First-principles data

Calculations on Ga3 Zn1 [Pm-3m, No. 221] with r2SCAN (remark: doubtful: it includes the strain energy of another functional's geometry) yield a formation enthalpy of 0.13 eV per atom.
Calculations on Mg4 N4 Re1 [P-43m, No. 215] with MACE-MPA-0 (machine-learned potential) yield a formation enthalpy of -0.12 eV per atom.